Calculated properties

| Formula | Case | Theory | Remark | Eb(F) referenced to F interstitial 4.0 Å inside a-HfO2, bound > 0, EF = EV of a-InGa3Zn2O8 [eV] |
|---|---|---|---|---|
| V_O + F near the interface of a-HfO2 on a-InGa3Zn2O8 | a-HfO2 side of interface 1, d = 1.0 Å | DFT-r2SCAN | one site in one model; includes a wider rearrangement of the stack; a lower structure may be missing; not checked against measurements | 1.19 |